Simulation summary

Task: estimate the SCAN result for rocksalt HfC.
Answer: electronic density of states near the Fermi level (within about 0.2 eV) 0.124 states/eV per atom, isotropically averaged Drude plasma energy 3.646 eV and direction-averaged resistivity scaling figure of merit (ρ$_{0λ}$) 27.85 10⁻¹⁶ Ω m²

Q: What does WC give for Co$_3$NiSi$_4$ [R3, rhombohedral] (-3% isotropic strain within the (0001) plane)?
A: The electronic density of states near the Fermi level (within about 0.2 eV) is 0.407 states/eV per atom, the elastic strain energy is 28.41 meV atom⁻¹ and the average in-plane normal stress (+ tensile, − compressive) is -14.49 GPa.

Q: What does DFT (PBEsol) give for Pt2SSe [P-6m2] (on the lattice of Ni2SSe)?
A: The electronic density of states near the Fermi level (within about 0.2 eV) is 0.407 states/eV per atom.

Q: What does DFT (PBE) give for PtPd$_2$NiSi$_4$ [Pm, monoclinic] (+3% isotropic strain within the (001) plane)?
A: The electronic density of states near the Fermi level (within about 0.2 eV) is 0.254 states/eV per atom.

Task: estimate the DFT (PBE) result for NiCu [P-6m2] (remark: doubtful).
Answer: electronic density of states near the Fermi level (within about 0.2 eV) 0.821 states/eV per atom

Task: estimate the SCAN result for NbSb$_2$ [C2/m, monoclinic] (-2.4% isotropic strain within the (010) plane).
Answer: electronic density of states near the Fermi level (within about 0.2 eV) 0.168 states/eV per atom

Task: estimate the DFT (PBEsol) result for SiSn [P3m1, trigonal] ((11$\bar{2}$0) biaxial strain, ε$_∥$ = +2%, ε$_⊥$ = 0).
Answer: electronic density of states near the Fermi level (within about 0.2 eV) 0.177 states/eV per atom, elastic strain energy 8.686 meV atom⁻¹ and average in-plane normal stress (+ tensile, − compressive) 2.506 GPa

Task: estimate the DFT (LDA) result for SrP2 [I4/mmm].
Answer: electronic density of states near the Fermi level (within about 0.2 eV) 0.574 states/eV per atom and average electron speed at the Fermi level 6.131 10⁵ m/s